Simulation summary

We ran rev-vdW-DF2+SOC on KTlInTiCl6 [R3] and found that its average DOS within approximately ±0.4 eV of the Fermi level is 0.406 states/eV per atom, its maximum site-projected spin moment is 0.851 μ_B and its maximum absolute local orbital moment is 0.040 μ_B.